Formula	Symmetry	Theory	Remark	Result
Al1 Ge1 Po1	R3̄m	r2SCAN+rVV10	-	magnetic moment per atom 0.00 μB per atom
N1 Zn1 Zr2	P6₃/mmc	r²SCAN	with most of the surface rearranged	⟨γ⟩_Wulff 1.61 J/m2; fraction of the Wulff shape covered by the predominant {hkl} family 33.4 %; flatness of the equilibrium crystal shape 1; degree of elongation of the equilibrium particle shape 1.25; ECS sphericity 0.94; 5 nm particle formation energy -0.855 eV per atom